With rev-vdW-DF2, we obtain for Al(N(CH3)2)Cl adsorbed on Al-terminated D023-ZrAl3(110) a shortest bond from adsorbate Al to surface Zr of 2.75 Å, a shortest bond from adsorbate Al to surface Al of 2.81 Å, a shortest bond from adsorbate N to surface Al of 2.02 Å, a Al-N bond length within the adsorbate of 1.96 Å, a C-N bond length within the adsorbate of 1.48 Å and a Al-Cl bond length within the adsorbate of 2.16 Å.

Calculations on the etch step (*N)2(*NH)Hf(NH2) + HCl(g) → (*N)2(*NH)HfCl + NH3(g) (HCl replacing NH2; Hf in place of the reacting Si atom; the site also has a dative bond to *NH) on β-Si3N4(0001) (NH2: 6.0 nm⁻², NH: 6.0 nm⁻²) (1.50 nm² cell) with RPBE//r2SCAN+rVV10 (remark: r2SCAN+rVV10 missed its lab check on barriers; a barrierless path may exist; a higher saddle may lie on the way; the saddle covers only a later part of the step; the saddle covers only part of the step; the saddle may be that of another motion) yield a reverse barrier (from the adsorbed products) of 0.44 eV.